formula	space group	case	theory	result
Cd3MgZn2O6	P31m, No. 157	-	DFT-PBEsol	formation energy per atom -1.40 eV per atom
In2AlN3	P-3m1, No. 164	In-site Sn (site 1 of 2), 25% Sn	DFT-PBEsol	lattice parameter a 3.166 angstrom; c 15.74 angstrom; average of the 6 shortest interatomic distances from the doping site 2.312 angstrom; change in average atomic volume 2.847 %